At the MS1 level, ScZrZn$_2$ [P4/mmm] shows a volume of 18.5 Å3/atom.